Simulation summary

Within ωB97X-D3(BJ), gaseous Cp⁻ (singlet, anion of: cyclopentadienyl radical) is found to have a Hirshfeld charge on each CH group of -0.20 e.